DFT results

hexagonal ILa2Mn2 in P-6m2, no. 187, +3% shear strain between [1-100] and [0001]
functional: PBEsol
DOS within ~0.2 eV of E_F: 1.096 states/eV per atom
strain energy per atom: 2.206 meV per atom
τ_shear: 0.953 GPa

trigonal MoS4V in P-3m1, no. 164, +0.5% uniaxial strain along [1-100]
functional: LDA
magnetization M: 0.00 μ_B/atom

MoS4Ti, nanosheet
functional: PBEsol
E_vac − E_F: 6.14 eV

cubic Br3CsTl in Pm-3m, no. 221, on the lattice of CsTlCl3
functional: PBE
DOS within ~0.2 eV of E_F: 0.203 states/eV per atom

rhombohedral C2HfZr in R-3m, no. 166
functional: PBE
DOS within ~0.2 eV of E_F: 0.143 states/eV per atom

tetragonal GdGe2Ru2 in I4/mmm, no. 139, +1% biaxial strain in the (001) plane
functional: SevenNet-0 (machine-learned potential)
strain energy per atom: 2.205 meV per atom
mean in-plane stress σ_∥ (positive = tensile): 1.896 GPa

orthorhombic HfN2Ti in Pmmn, no. 59, on the lattice of HfZrN2
functional: PBE
DOS within ~0.2 eV of E_F: 0.366 states/eV per atom

tetragonal Bi2HfSb4Sr in P4/mmm, no. 123, at 4 GPa
functional: MACE-MPA-0 (machine-learned potential)
atomic volume: 26.5 Å^3/atom